DFT results

1. gas-phase reaction GeMe3Br → GeMe3 + Br: a collision-limit estimate on ωB97M-V//PBE0-D3(BJ) (remark: not checked against measurements) log10 of the upper limit to the high-pressure-limit rate constant (s⁻¹) at 200 °C -23.7, log10 of the upper limit to the high-pressure-limit rate constant (s⁻¹) at 300 °C -16.7, log10 of the upper limit to the high-pressure-limit rate constant (s⁻¹) at 400 °C -11.7
2. OH-terminated amorphous SiO2 (4.1 OH nm⁻²), reaction [CO2]H* + RuO4 → [CO2]ORuO2(OH)* at a full inhibitor layer of HCOOH (bound by HCOOH + OH* → CHO2* + H2O; 4.1 per nm²), less one molecule per cell,, slab cell with a surface area of 1.45 nm²: r2SCAN+rVV10 (remark: one patch of a glass that a learned potential made; the reference layer relaxed to a lower form; the slab has a lower form) Bader partial charge on the reacting C atom in the transition-state structure 1.72 e, Bader partial charge on the reacting H atom in the transition-state structure 0.35 e